Calculated properties

Fe8Al3 (space group R-3m) | r2SCAN with spin-orbit coupling in second variation | orbital magnetic moment of the most magnetic atom (r2SCAN): 0.038 μB